crystal & functional & remark & E$_{c}$ − E$_{F}$ at the interface [eV] & E$_{F}$ − E$_{v}$ at the interface [eV] \\
\hline
dicobalt silicide (001)/Cs$_{2}$HgO$_{2}$(110) interface & r2SCAN+rVV10 with HSE06 band edges & this method failed a lab check: a barrier's change between two metals on one substrate & 0.59 & 2.81 \\
gadolinium hexaboride/gallium nitride (0001) stack & r2SCAN with HSE06 band edges & this method failed its lab check; 4f levels left out & 0.70 & 2.45 \\
dihafnium silicide/silicon(001) stack, with segregated Ir & r2SCAN with HSE06 band edges & this method failed its lab check & 0.47 & 0.65 \\
niobium/cadmium telluride (110) stack & r2SCAN with HSE06 band edges & this method failed a lab check: a barrier's change between two contacts on one III–V crystal; this method failed a lab check: a barrier's change between two nitrides or other such compounds on Si or Ge & -0.18 & 1.42 \\